Simulation summary

trigonal Sc3Cu2AgSe6 [P31m], temperature: 900, bands: hse06, carriers: holes, doping: 19 by AMSET without the carriers' screening of phonons (r²SCAN's bands fitted to HSE06's, with spin-orbit coupling) → Seebeck coefficient calculated with AMSET at 900 K and a hole concentration of 10¹⁹ cm⁻³ 470 μV/K, AMSET-calculated p-type power factor maximized over carrier concentration at 900 K 18.6 μW/(cm K²), peak thermoelectric power factor (PF) for holes along the most favorable axis calculated with AMSET at 900 K 20.4 μW/(cm K²), ratio of the maximum p-type power factor along the best axis to the worst-axis power factor at the same carrier concentration (AMSET, 900 K) 1.2, ZT_max (p-type, T = 900 K, κ_ph assumed) 0.87
tetragonal ZnF2, temperature: 900, bands: hse06, carriers: holes, doping: 19 by AMSET without the carriers' screening of phonons (r²SCAN's bands fitted to HSE06's, with spin-orbit coupling) → Seebeck coefficient calculated with AMSET at 900 K and a hole concentration of 10¹⁹ cm⁻³ 718 μV/K, AMSET-calculated p-type power factor maximized over carrier concentration at 900 K 4.9 μW/(cm K²), peak thermoelectric power factor (PF) for holes along the most favorable axis calculated with AMSET at 900 K 6.5 μW/(cm K²), ratio of the maximum p-type power factor along the best axis to the worst-axis power factor at the same carrier concentration (AMSET, 900 K) 3.9, ZT_max (p-type, T = 900 K, κ_ph assumed) 0.41
cubic perovskite BaLiH3, temperature: 900, bands: hse06, carriers: holes, doping: 19 by AMSET without the carriers' screening of phonons (r²SCAN's bands fitted to HSE06's, with spin-orbit coupling) → Seebeck coefficient calculated with AMSET at 900 K and a hole concentration of 10¹⁹ cm⁻³ 366 μV/K, AMSET-calculated p-type power factor maximized over carrier concentration at 900 K 8.3 μW/(cm K²), peak thermoelectric power factor (PF) for holes along the most favorable axis calculated with AMSET at 900 K 8.3 μW/(cm K²), ratio of the maximum p-type power factor along the best axis to the worst-axis power factor at the same carrier concentration (AMSET, 900 K) 1.0, ZT_max (p-type, T = 900 K, κ_ph assumed) 0.56
tetragonal Sn2HfO4 [P42/mbc], temperature: 900, bands: hse06, carriers: holes, doping: 19 by AMSET without the carriers' screening of phonons (r²SCAN's bands fitted to HSE06's, with spin-orbit coupling) → Seebeck coefficient calculated with AMSET at 900 K and a hole concentration of 10¹⁹ cm⁻³ 557 μV/K, AMSET-calculated p-type power factor maximized over carrier concentration at 900 K 4.1 μW/(cm K²), peak thermoelectric power factor (PF) for holes along the most favorable axis calculated with AMSET at 900 K 5.2 μW/(cm K²), ratio of the maximum p-type power factor along the best axis to the worst-axis power factor at the same carrier concentration (AMSET, 900 K) 1.5, ZT_max (p-type, T = 900 K, κ_ph assumed) 0.32